Relaxed structures from a DFT study of the etch step (*Si)(*SiH)SiBr2 + HBr(g) → (*Si)SiBr3 + *SiH2 (HBr breaking the Si-Si chain bond; once the site has reacted with 1 HBr) on Si(110), with one H on each top Si atom

They can include metastable forms, forms that only their symmetry keeps from distorting, and reference structures, such as a clean host or a free molecule. Many lattices were held, and may come from another functional. Learned potentials proposed many of the starting structures, and made any amorphous part.

A slab (3 Br, 25 H and 60 Si atoms), relaxed in r2SCAN+rVV10 with the first 24 atoms held:
88
Lattice="11.531 0 0 0 10.8715 0 0 0 27.5" pbc="T T F"
H 0 0.874 6
H 3.844 0.874 6
H 7.687 0.874 6
H 1.922 3.203 6
H 5.766 3.203 6
H 9.609 3.203 6
H 0 6.309 6
H 3.844 6.309 6
H 7.687 6.309 6
H 1.922 8.639 6
H 5.766 8.639 6
H 9.609 8.639 6
Si 0 0 7.214
Si 3.844 0 7.214
Si 7.687 0 7.214
Si 1.922 4.077 7.214
Si 5.766 4.077 7.214
Si 9.609 4.077 7.214
Si 0 5.436 7.214
Si 3.844 5.436 7.214
Si 7.687 5.436 7.214
Si 1.922 9.513 7.214
Si 5.766 9.513 7.214
Si 9.609 9.513 7.214
Si 0.017 1.371 9.111
Si 3.856 1.368 9.127
Si 7.672 1.37 9.128
Si 1.935 2.718 9.115
Si 9.609 2.701 9.111
Si 3.851 6.78 9.141
Si 7.673 6.784 9.121
Si 11.525 6.799 9.112
Si 1.927 8.144 9.12
Si 5.761 8.155 9.124
Si 9.595 8.156 9.124
Si 5.766 2.741 9.183
Si 0.023 0.022 11.022
Si 3.843 0.015 11.043
Si 9.605 4.049 11.023
Si 1.925 4.054 11.04
Si 7.69 5.405 11.026
Si 11.526 5.404 10.994
Si 1.94 9.519 11.021
Si 5.757 9.524 11.034
Si 9.608 9.601 10.981
Si 7.658 0.045 11.064
Si 3.848 5.406 11.063
Si 5.756 4.045 11.195
Si 0 6.856 12.812
Si 7.788 6.896 12.811
Si 1.951 8.117 12.897
Si 5.798 8.118 12.908
Si 9.666 8.257 12.858
Si 3.793 1.288 13.027
Si 11.515 1.348 12.962
Si 7.661 1.352 13.046
Si 1.899 2.707 12.971
Si 9.593 2.712 12.958
Si 3.881 6.748 12.978
Si 5.693 2.656 13.202
H 6.554 4.929 14.492
Si 7.876 5.633 14.736
Si 11.512 5.576 14.719
Si 1.798 4.152 14.814
Si 9.678 4.16 14.795
Si 1.872 9.401 14.831
Si 5.79 9.409 14.841
Si 9.637 9.493 14.846
Si 3.82 10.658 14.846
Si 0.019 10.835 14.858
Si 7.69 10.781 14.902
Si 3.752 5.459 14.967
Si 5.331 3.749 15.396
H 7.71 6.472 15.95
H 1.462 3.349 16.014
H 9.8 3.37 16.048
H 11.512 6.419 15.952
H 1.825 8.516 16.032
H 5.786 8.51 16.035
H 9.669 8.549 16.003
H 3.818 0.494 16.141
H 7.677 0.732 16.145
H 0.059 0.819 16.082
H 3.642 6.38 16.132
Br 7.031 3.603 16.907
Br 3.944 2.786 17.026
H 4.479 4.913 18.474
Br 4.811 6.201 19.004

A slab (3 Br, 25 H and 60 Si atoms), relaxed in r2SCAN+rVV10 with the first 24 atoms held:
88
Lattice="11.531 0 0 0 10.8715 0 0 0 27.5" pbc="T T F"
H 0 0.874 6
H 3.844 0.874 6
H 7.687 0.874 6
H 1.922 3.203 6
H 5.766 3.203 6
H 9.609 3.203 6
H 0 6.309 6
H 3.844 6.309 6
H 7.687 6.309 6
H 1.922 8.639 6
H 5.766 8.639 6
H 9.609 8.639 6
Si 0 0 7.214
Si 3.844 0 7.214
Si 7.687 0 7.214
Si 1.922 4.077 7.214
Si 5.766 4.077 7.214
Si 9.609 4.077 7.214
Si 0 5.436 7.214
Si 3.844 5.436 7.214
Si 7.687 5.436 7.214
Si 1.922 9.513 7.214
Si 5.766 9.513 7.214
Si 9.609 9.513 7.214
Si 0.001 1.378 9.099
Si 3.869 1.367 9.135
Si 7.662 1.366 9.136
Si 1.936 2.703 9.107
Si 9.596 2.702 9.107
Si 0 6.804 9.109
Si 3.857 6.779 9.131
Si 7.673 6.778 9.13
Si 1.939 8.153 9.122
Si 5.766 8.157 9.125
Si 9.591 8.153 9.121
Si 5.766 2.751 9.2
Si 0 0.024 10.997
Si 1.93 4.036 11.027
Si 9.602 4.037 11.026
Si 0.001 5.383 10.972
Si 3.848 5.384 11.034
Si 7.683 5.384 11.032
Si 5.766 9.518 11.042
Si 1.942 9.587 10.986
Si 9.589 9.588 10.984
Si 3.879 0.054 11.085
Si 7.651 0.055 11.089
Si 5.766 4.029 11.253
Si 0.002 6.852 12.764
Si 1.893 8.198 12.838
Si 9.642 8.197 12.833
Si 11.53 1.334 12.935
Si 1.921 2.677 12.95
Si 9.607 2.677 12.948
Si 3.786 6.825 12.855
Si 7.749 6.826 12.853
Si 5.767 8.085 12.903
Si 3.872 1.349 13.092
Si 7.656 1.35 13.098
Si 5.761 2.761 13.385
Si 11.527 5.583 14.67
Si 1.76 4.104 14.782
Si 9.763 4.103 14.78
Si 3.444 5.674 14.848
Si 8.076 5.67 14.843
Si 1.866 9.432 14.81
Si 5.766 9.36 14.829
Si 9.668 9.427 14.804
Si 0 10.833 14.83
Si 3.831 10.665 14.866
Si 7.704 10.66 14.868
H 4.77 4.949 14.986
H 6.752 4.944 14.979
H 11.525 6.407 15.915
H 1.485 3.371 16.04
H 10.025 3.368 16.04
Si 5.753 3.863 15.997
H 3.29 6.595 15.996
H 8.235 6.592 15.99
H 1.794 8.527 15.993
H 5.763 8.453 16.014
H 9.738 8.518 15.984
H 11.528 0.814 16.057
H 7.721 0.43 16.198
H 3.828 0.458 16.185
Br 4.026 2.839 17.023
Br 7.473 2.818 17.009
Br 5.766 5.692 17.458

A slab (3 Br, 25 H and 60 Si atoms), relaxed in r2SCAN+rVV10 with the first 24 atoms held:
88
Lattice="11.531 0 0 0 10.8715 0 0 0 27.5" pbc="T T F"
H 0 0.874 6
H 3.844 0.874 6
H 7.687 0.874 6
H 1.922 3.203 6
H 5.766 3.203 6
H 9.609 3.203 6
H 0 6.309 6
H 3.844 6.309 6
H 7.687 6.309 6
H 1.922 8.639 6
H 5.766 8.639 6
H 9.609 8.639 6
Si 0 0 7.214
Si 3.844 0 7.214
Si 7.687 0 7.214
Si 1.922 4.077 7.214
Si 5.766 4.077 7.214
Si 9.609 4.077 7.214
Si 0 5.436 7.214
Si 3.844 5.436 7.214
Si 7.687 5.436 7.214
Si 1.922 9.513 7.214
Si 5.766 9.513 7.214
Si 9.609 9.513 7.214
Si 0.019 1.373 9.109
Si 3.854 1.367 9.131
Si 7.67 1.37 9.125
Si 1.936 2.721 9.119
Si 9.608 2.698 9.107
Si 3.85 6.779 9.143
Si 7.673 6.786 9.119
Si 11.527 6.798 9.112
Si 1.929 8.146 9.12
Si 5.758 8.155 9.123
Si 9.597 8.155 9.124
Si 5.765 2.74 9.183
Si 0.024 0.027 11.021
Si 9.604 4.045 11.016
Si 7.691 5.401 11.018
Si 11.522 5.4 10.993
Si 1.939 9.521 11.021
Si 5.753 9.526 11.03
Si 9.61 9.604 10.979
Si 3.842 0.021 11.055
Si 7.657 0.042 11.058
Si 1.925 4.053 11.05
Si 3.846 5.406 11.069
Si 5.756 4.045 11.196
Si 7.789 6.897 12.795
Si 11.516 6.85 12.812
Si 1.939 8.106 12.886
Si 5.799 8.114 12.897
Si 9.661 8.264 12.859
Si 3.797 1.291 13.049
Si 7.666 1.349 13.038
Si 11.519 1.35 12.964
Si 1.902 2.712 12.988
Si 9.594 2.709 12.95
Si 3.876 6.751 12.984
Si 5.707 2.66 13.205
H 6.533 4.986 14.532
Si 11.489 5.574 14.724
Si 7.878 5.654 14.729
Si 1.784 4.164 14.831
Si 9.655 4.153 14.79
Si 1.86 9.383 14.817
Si 5.797 9.397 14.829
Si 3.817 10.621 14.843
Si 9.63 9.498 14.853
Si 0.018 10.832 14.858
Si 7.683 10.788 14.898
Si 3.743 5.467 14.979
Si 5.314 3.751 15.389
H 7.769 6.517 15.933
H 1.45 3.371 16.038
H 9.753 3.355 16.04
H 11.476 6.424 15.951
H 1.809 8.495 16.016
H 5.805 8.497 16.02
H 9.659 8.555 16.01
H 0.072 0.813 16.083
H 7.654 0.755 16.133
H 3.806 0.385 16.172
H 3.667 6.378 16.157
Br 3.953 2.703 16.923
Br 6.988 3.713 16.974
H 6.186 5.753 18.174
Br 5.854 7.011 18.776

A slab (3 Br, 25 H and 60 Si atoms), relaxed in r2SCAN+rVV10 with the first 24 atoms held:
88
Lattice="11.531 0 0 0 10.8715 0 0 0 27.5" pbc="T T F"
H 0 0.874 6
H 3.844 0.874 6
H 7.687 0.874 6
H 1.922 3.203 6
H 5.766 3.203 6
H 9.609 3.203 6
H 0 6.309 6
H 3.844 6.309 6
H 7.687 6.309 6
H 1.922 8.639 6
H 5.766 8.639 6
H 9.609 8.639 6
Si 0 0 7.214
Si 3.844 0 7.214
Si 7.687 0 7.214
Si 1.922 4.077 7.214
Si 5.766 4.077 7.214
Si 9.609 4.077 7.214
Si 0 5.436 7.214
Si 3.844 5.436 7.214
Si 7.687 5.436 7.214
Si 1.922 9.513 7.214
Si 5.766 9.513 7.214
Si 9.609 9.513 7.214
Si 0.018 1.373 9.109
Si 3.854 1.367 9.13
Si 7.67 1.369 9.125
Si 1.935 2.722 9.119
Si 9.608 2.698 9.107
Si 3.85 6.778 9.143
Si 7.673 6.786 9.118
Si 11.527 6.798 9.112
Si 1.929 8.146 9.12
Si 5.759 8.155 9.122
Si 9.597 8.155 9.124
Si 5.764 2.74 9.183
Si 0.024 0.027 11.022
Si 9.603 4.045 11.016
Si 7.69 5.401 11.017
Si 11.521 5.401 10.994
Si 1.938 9.521 11.021
Si 5.754 9.525 11.029
Si 9.61 9.603 10.98
Si 3.842 0.021 11.055
Si 7.657 0.042 11.058
Si 1.924 4.053 11.051
Si 3.846 5.406 11.069
Si 5.756 4.045 11.196
Si 11.515 6.85 12.813
Si 7.789 6.897 12.793
Si 1.939 8.106 12.887
Si 5.799 8.114 12.896
Si 9.661 8.264 12.86
Si 3.798 1.293 13.048
Si 7.665 1.349 13.037
Si 11.519 1.35 12.965
Si 1.902 2.713 12.99
Si 9.593 2.709 12.95
Si 3.876 6.752 12.983
Si 5.707 2.661 13.205
H 6.534 4.986 14.529
Si 11.489 5.573 14.725
Si 7.879 5.654 14.727
Si 1.786 4.165 14.833
Si 9.655 4.152 14.79
Si 1.859 9.384 14.817
Si 5.795 9.397 14.828
Si 3.816 10.622 14.84
Si 9.628 9.498 14.854
Si 0.016 10.832 14.859
Si 7.68 10.788 14.899
Si 3.745 5.468 14.978
Si 5.317 3.755 15.388
H 7.77 6.521 15.928
H 1.454 3.373 16.042
H 9.75 3.353 16.04
H 11.475 6.424 15.953
H 1.811 8.497 16.016
H 5.801 8.499 16.02
H 9.656 8.556 16.012
H 0.07 0.813 16.084
H 7.652 0.756 16.133
H 3.803 0.388 16.168
H 3.673 6.379 16.157
Br 3.959 2.702 16.922
Br 6.987 3.728 16.98
H 6.321 5.815 18.16
Br 6.081 7.098 18.752

A slab (3 Br, 25 H and 60 Si atoms), relaxed in r2SCAN+rVV10 with the first 24 atoms held:
88
Lattice="11.531 0 0 0 10.8715 0 0 0 27.5" pbc="T T F"
H 0 0.874 6
H 3.844 0.874 6
H 7.687 0.874 6
H 1.922 3.203 6
H 5.766 3.203 6
H 9.609 3.203 6
H 0 6.309 6
H 3.844 6.309 6
H 7.687 6.309 6
H 1.922 8.639 6
H 5.766 8.639 6
H 9.609 8.639 6
Si 0 0 7.214
Si 3.844 0 7.214
Si 7.687 0 7.214
Si 1.922 4.077 7.214
Si 5.766 4.077 7.214
Si 9.609 4.077 7.214
Si 0 5.436 7.214
Si 3.844 5.436 7.214
Si 7.687 5.436 7.214
Si 1.922 9.513 7.214
Si 5.766 9.513 7.214
Si 9.609 9.513 7.214
Si 11.522 1.341 9.133
Si 3.839 1.352 9.142
Si 7.678 1.351 9.121
Si 1.915 2.71 9.132
Si 5.755 2.705 9.115
Si 9.605 2.704 9.111
Si 0.018 6.809 9.128
Si 3.846 6.786 9.137
Si 7.691 6.826 9.089
Si 1.95 8.175 9.144
Si 5.75 8.161 9.132
Si 9.62 8.156 9.121
Si 1.918 4.077 11.047
Si 5.787 4.086 11.005
Si 9.606 4.074 11.009
Si 7.684 5.45 10.96
Si 11.525 5.433 11.032
Si 7.665 10.839 11.021
Si 11.523 10.819 11.038
Si 3.886 0.094 11.139
Si 3.844 5.426 11.063
Si 1.956 9.542 11.077
Si 5.737 9.5 11.071
Si 9.574 9.466 11.068
Si 0.066 1.313 12.928
Si 7.73 1.343 12.904
Si 9.678 2.635 12.865
Si 1.938 2.743 12.982
Si 6.017 2.954 13.048
Si 7.559 6.663 12.959
Si 3.779 6.768 13.003
Si 11.462 6.781 12.955
Si 1.873 8.147 12.975
Si 5.709 8.124 12.994
Si 9.506 8.063 12.983
Si 3.984 1.556 13.082
Si 7.232 4.745 14.364
Si 9.41 3.948 14.757
Si 11.259 5.398 14.84
Si 11.512 10.842 14.847
Si 7.704 10.865 14.827
Si 3.859 0.041 14.883
Si 1.663 4.087 14.885
Si 5.767 9.539 14.881
Si 9.591 9.485 14.85
Si 1.932 9.555 14.856
Si 3.473 5.556 15.004
H 4.634 4.715 15.369
H 6.633 5.12 15.671
H 7.747 0.882 16.026
H 9.458 3.079 15.971
H 11.467 0.846 16.058
H 1.691 3.2 16.087
H 11.245 6.252 16.067
H 3.275 6.546 16.099
H 1.971 8.726 16.098
H 5.778 8.686 16.108
H 9.581 8.661 16.098
H 3.809 0.823 16.157
H 5.837 2.541 16.389
Si 5.799 2.563 17.86
Br 3.937 3.533 18.509
Br 5.87 0.505 18.633
Br 7.53 3.69 18.609

A slab (3 Br, 25 H and 60 Si atoms), relaxed in r2SCAN+rVV10 with the first 24 atoms held:
88
Lattice="11.531 0 0 0 10.8715 0 0 0 27.5" pbc="T T F"
H 0 0.874 6
H 3.844 0.874 6
H 7.687 0.874 6
H 1.922 3.203 6
H 5.766 3.203 6
H 9.609 3.203 6
H 0 6.309 6
H 3.844 6.309 6
H 7.687 6.309 6
H 1.922 8.639 6
H 5.766 8.639 6
H 9.609 8.639 6
Si 0 0 7.214
Si 3.844 0 7.214
Si 7.687 0 7.214
Si 1.922 4.077 7.214
Si 5.766 4.077 7.214
Si 9.609 4.077 7.214
Si 0 5.436 7.214
Si 3.844 5.436 7.214
Si 7.687 5.436 7.214
Si 1.922 9.513 7.214
Si 5.766 9.513 7.214
Si 9.609 9.513 7.214
Si 11.522 1.341 9.133
Si 3.839 1.353 9.142
Si 7.677 1.351 9.122
Si 1.914 2.71 9.133
Si 5.755 2.707 9.116
Si 9.605 2.704 9.111
Si 0.018 6.809 9.128
Si 3.846 6.787 9.136
Si 7.691 6.826 9.09
Si 1.95 8.175 9.144
Si 5.751 8.162 9.132
Si 9.619 8.156 9.122
Si 1.918 4.077 11.046
Si 5.787 4.087 11.008
Si 9.606 4.074 11.01
Si 11.525 5.434 11.032
Si 7.685 5.45 10.962
Si 7.665 10.839 11.023
Si 11.522 10.819 11.037
Si 3.886 0.095 11.138
Si 3.844 5.427 11.063
Si 1.956 9.543 11.076
Si 5.736 9.501 11.071
Si 9.572 9.466 11.068
Si 0.066 1.313 12.928
Si 7.73 1.342 12.909
Si 9.678 2.635 12.867
Si 1.938 2.744 12.982
Si 7.558 6.663 12.962
Si 3.777 6.77 13.001
Si 11.462 6.784 12.954
Si 1.872 8.148 12.973
Si 5.708 8.125 12.996
Si 9.505 8.065 12.985
Si 3.983 1.558 13.081
Si 6.018 2.953 13.051
Si 7.233 4.745 14.367
Si 9.413 3.95 14.758
Si 11.261 5.402 14.84
Si 11.511 10.842 14.847
Si 7.701 10.866 14.834
Si 3.855 0.044 14.88
Si 1.661 4.089 14.885
Si 5.763 9.541 14.883
Si 9.589 9.486 14.853
Si 1.931 9.555 14.854
Si 3.481 5.546 14.996
H 4.637 4.682 15.325
H 6.634 5.118 15.677
H 7.743 0.88 16.038
H 9.463 3.083 15.973
H 11.469 0.848 16.055
H 1.689 3.202 16.087
H 11.245 6.255 16.067
H 3.318 6.522 16.109
H 1.976 8.726 16.096
H 5.77 8.688 16.111
H 9.581 8.661 16.1
H 3.797 0.823 16.155
H 5.824 2.492 16.391
Si 5.78 2.516 17.862
Br 3.942 3.54 18.499
Br 5.789 0.459 18.64
Br 7.542 3.589 18.618

A slab (3 Br, 25 H and 60 Si atoms), relaxed in r2SCAN+rVV10 with the first 24 atoms held:
88
Lattice="11.531 0 0 0 10.8715 0 0 0 27.5" pbc="T T F"
H 0 0.874 6
H 3.844 0.874 6
H 7.687 0.874 6
H 1.922 3.203 6
H 5.766 3.203 6
H 9.609 3.203 6
H 0 6.309 6
H 3.844 6.309 6
H 7.687 6.309 6
H 1.922 8.639 6
H 5.766 8.639 6
H 9.609 8.639 6
Si 0 0 7.214
Si 3.844 0 7.214
Si 7.687 0 7.214
Si 1.922 4.077 7.214
Si 5.766 4.077 7.214
Si 9.609 4.077 7.214
Si 0 5.436 7.214
Si 3.844 5.436 7.214
Si 7.687 5.436 7.214
Si 1.922 9.513 7.214
Si 5.766 9.513 7.214
Si 9.609 9.513 7.214
Si 11.522 1.341 9.134
Si 3.839 1.352 9.143
Si 7.677 1.352 9.121
Si 1.914 2.71 9.133
Si 5.755 2.706 9.115
Si 9.605 2.704 9.112
Si 0.019 6.809 9.128
Si 3.846 6.786 9.137
Si 7.692 6.826 9.089
Si 1.95 8.175 9.145
Si 5.751 8.161 9.131
Si 9.62 8.156 9.121
Si 1.919 4.077 11.047
Si 5.788 4.087 11.006
Si 9.607 4.074 11.01
Si 11.526 5.433 11.032
Si 7.686 5.45 10.96
Si 7.666 10.84 11.02
Si 11.524 10.82 11.038
Si 3.886 0.094 11.14
Si 3.845 5.426 11.064
Si 1.957 9.542 11.078
Si 5.737 9.501 11.071
Si 9.574 9.467 11.067
Si 0.068 1.314 12.929
Si 7.73 1.344 12.903
Si 9.679 2.635 12.869
Si 1.939 2.744 12.983
Si 6.018 2.954 13.048
Si 7.56 6.664 12.958
Si 3.78 6.766 13.005
Si 11.462 6.783 12.954
Si 1.875 8.146 12.974
Si 5.71 8.123 12.994
Si 9.507 8.066 12.983
Si 3.985 1.557 13.084
Si 7.231 4.745 14.361
Si 9.409 3.951 14.76
Si 11.257 5.402 14.839
Si 11.516 10.842 14.848
Si 7.704 10.866 14.826
Si 3.862 0.04 14.884
Si 1.659 4.09 14.886
Si 5.769 9.538 14.881
Si 9.593 9.488 14.851
Si 1.935 9.553 14.856
Si 3.477 5.55 15.004
H 4.632 4.696 15.356
H 6.628 5.123 15.666
H 7.742 0.885 16.026
H 9.456 3.085 15.977
H 11.48 0.847 16.057
H 1.681 3.202 16.086
H 11.244 6.257 16.065
H 3.295 6.538 16.103
H 1.979 8.724 16.098
H 5.78 8.686 16.109
H 9.581 8.663 16.097
H 3.813 0.817 16.161
H 5.8 2.527 16.403
Si 5.757 2.556 17.875
Br 3.854 3.455 18.512
Br 7.439 3.76 18.618
Br 5.904 0.505 18.655
